DFT results

According to r²SCAN with HSE06 band edges, crystalline Mo3Re on amorphous HfSiO4 with 2 O/nm² between them (remark: a learned potential made the glass; doubtful) has a hole barrier of 4.226 eV. At the r²SCAN with HSE06 band edges level, a Ni₃Ga gate electrode on amorphous ZrO₂ (remark: a learned potential made the glass; doubtful) shows a hole barrier of 3.631 eV. At the r²SCAN with HSE06 band edges level, a crystalline Mo₃TiC₄ gate electrode on amorphous ZrO₂, with 2 O/nm² at the interface (remark: a learned potential made the glass; doubtful) shows a hole barrier of 3.159 eV. At the r²SCAN+rVV10 with HSE06 band edges level, the cubic YMg(100)/rhombohedral BiI₃(0001) interface (remark: this method failed a lab check: a barrier's change between two metals on one substrate) shows a hole barrier of 2.35 eV. According to r²SCAN with HSE06 band edges, a crystalline W₃YC₄ gate electrode on amorphous Al₂O₃, with 4.5 O/nm² at the interface (remark: a learned potential made the glass; doubtful) has a hole barrier of 4.096 eV. At the r²SCAN with HSE06 band edges level, a crystalline MoTaN₂ gate electrode on amorphous HfO₂, with 4.5 O/nm² at the interface (remark: a learned potential made the glass; doubtful) shows a hole barrier of 3.473 eV. According to r²SCAN with hybrid band edges, amorphous P0.8La0.2O2.3 on GaN (remark: a learned potential made the glass) has a hole barrier of 1.315 eV. At the r²SCAN with HSE06 band edges level, a crystalline Ti₃Ta gate electrode on amorphous Al₂O₃, with 4.5 O/nm² at the interface (remark: a learned potential made the glass; doubtful) shows a hole barrier of 4.486 eV. According to r²SCAN with HSE06 band edges, largely disordered ZnZr on amorphous HfO2 with 4.5 O/nm² between them (remark: a learned potential made the glass; doubtful) has a hole barrier of 4.305 eV. According to r²SCAN with HSE06 band edges, a crystalline Ti₃HfN₄ gate electrode on amorphous ZrO₂, with 4.5 O/nm² at the interface (remark: a learned potential made the glass; doubtful) has a hole barrier of 3.391 eV. At the r²SCAN with HSE06 band edges level, a crystalline MoNb gate electrode on amorphous ZrO₂, with 7 O/nm² at the interface (remark: a learned potential made the glass; doubtful) shows a hole barrier of 3.594 eV. At the r²SCAN with HSE06 band edges level, crystalline Pt on amorphous Al2O3 with 2 O/nm² between them (remark: a learned potential made the glass; doubtful) shows a hole barrier of 2.498 eV.